{"compound": "La3MgAlS7", "space_group": "P63", "method": "r2SCAN meta-GGA", "total magnetic moment per atom [μ_B/atom]": 0.00}
{"compound": "tetragonal Ba3BiBO3", "space_group": "P-421m, No. 113", "method": "r2SCAN+rVV10", "total magnetic moment per atom [μ_B/atom]": 0.00}
{"compound": "cubic NiPtAl2", "space_group": "Fm-3m, No. 225", "method": "DFT (PBE)", "total magnetic moment per atom [μ_B/atom]": 0.00}
{"compound": "C40 NbGe2", "method": "r2SCAN meta-GGA", "total magnetic moment per atom [μ_B/atom]": 0.00}
{"compound": "tetragonal TlAlSe2", "space_group": "I-4m2, No. 119", "method": "HSE06+D3", "total magnetic moment per atom [μ_B/atom]": 0.00}
{"compound": "hexagonal CaAuAs", "space_group": "P63/mmc, No. 194", "method": "r2SCAN+rVV10", "total magnetic moment per atom [μ_B/atom]": 0.00}
{"compound": "Ba2H3(BH4)", "space_group": "P3m1", "method": "r2SCAN meta-GGA", "total magnetic moment per atom [μ_B/atom]": 0.00}
{"compound": "orthorhombic PbSnO3", "space_group": "Imma, No. 74", "method": "r2SCAN meta-GGA", "total magnetic moment per atom [μ_B/atom]": 0.00}
{"compound": "orthorhombic Rh2Sb", "space_group": "Pnma, No. 62", "method": "r2SCAN meta-GGA", "total magnetic moment per atom [μ_B/atom]": 0.00}
{"compound": "monoclinic Li2ZnIn2O5", "space_group": "Cm, No. 8", "method": "r2SCAN meta-GGA", "total magnetic moment per atom [μ_B/atom]": 0.00}
{"compound": "rhombohedral NaTa(BO3)2", "space_group": "R-3, No. 148", "method": "r2SCAN meta-GGA", "total magnetic moment per atom [μ_B/atom]": 0.00}
{"compound": "PdTe3", "space_group": "R-3m", "method": "r2SCAN+rVV10", "total magnetic moment per atom [μ_B/atom]": 0.00}
{"compound": "Eu2O2Te", "space_group": "I4/mmm", "method": "r2SCAN meta-GGA", "total magnetic moment per atom [μ_B/atom]": 2.44}
{"compound": "tetragonal Tb5Ni2Bi", "space_group": "I4/mcm, No. 140", "method": "r2SCAN meta-GGA", "remark": "4f moments left out", "total magnetic moment per atom [μ_B/atom]": 0.00}
{"compound": "orthorhombic Tl2Ag2SiS4", "space_group": "Ibam, No. 72", "method": "r2SCAN+rVV10", "total magnetic moment per atom [μ_B/atom]": 0.00}
{"compound": "orthorhombic ScGaS3", "space_group": "Cmc21, No. 36", "method": "r2SCAN+rVV10", "total magnetic moment per atom [μ_B/atom]": 0.00}
{"compound": "Na4GeO4", "space_group": "P-1", "method": "r2SCAN meta-GGA", "total magnetic moment per atom [μ_B/atom]": 0.00}
{"compound": "trigonal LaYRu4", "space_group": "P-3m1, No. 164", "method": "DFT (PBE)", "total magnetic moment per atom [μ_B/atom]": 0.00}
{"compound": "MnP-type MoAs", "method": "DFT (PBE)", "total magnetic moment per atom [μ_B/atom]": 0.00}
{"compound": "rhombohedral Na3TbCl6", "space_group": "R-3, No. 148", "method": "r2SCAN meta-GGA", "remark": "4f moments left out", "total magnetic moment per atom [μ_B/atom]": 0.00}
{"compound": "monoclinic LuScO2Cl2", "space_group": "P2/m, No. 10", "method": "r2SCAN meta-GGA", "total magnetic moment per atom [μ_B/atom]": 0.00}
{"compound": "rhombohedral VAl2B4", "space_group": "R-3m, No. 166", "method": "r2SCAN meta-GGA", "total magnetic moment per atom [μ_B/atom]": 0.00}
{"compound": "tetragonal MgSb2As2", "space_group": "P41212, No. 92", "method": "r2SCAN meta-GGA", "total magnetic moment per atom [μ_B/atom]": 0.00}
{"compound": "tetragonal AcPd2Cd2", "space_group": "I4/mmm, No. 139", "method": "r2SCAN meta-GGA", "total magnetic moment per atom [μ_B/atom]": 0.00}
{"compound": "cubic ZrWTc2", "space_group": "Fm-3m, No. 225", "method": "r2SCAN+rVV10", "total magnetic moment per atom [μ_B/atom]": 0.00}
{"compound": "MnIrSn", "space_group": "F-43m", "method": "r2SCAN meta-GGA", "total magnetic moment per atom [μ_B/atom]": 0.00}
{"compound": "trigonal Cs2HfF6", "space_group": "P-3m1, No. 164", "method": "r2SCAN meta-GGA", "total magnetic moment per atom [μ_B/atom]": 0.00}
{"compound": "NbVC2", "space_group": "R-3m", "method": "r2SCAN meta-GGA", "remark": "the magnetic order is undecided", "total magnetic moment per atom [μ_B/atom]": 0.00}
{"compound": "α-WB", "space_group": "I41/amd", "method": "r2SCAN meta-GGA", "total magnetic moment per atom [μ_B/atom]": 0.00}
{"compound": "LaNiGe2", "space_group": "Cmcm", "method": "r2SCAN meta-GGA", "total magnetic moment per atom [μ_B/atom]": 0.00}
{"compound": "tetragonal SrIr2Ge2", "space_group": "I4/mmm, No. 139", "method": "r2SCAN+rVV10", "total magnetic moment per atom [μ_B/atom]": 0.00}
{"compound": "tetragonal LaScGe", "space_group": "I4/mmm, No. 139", "method": "r2SCAN+rVV10", "total magnetic moment per atom [μ_B/atom]": 0.34}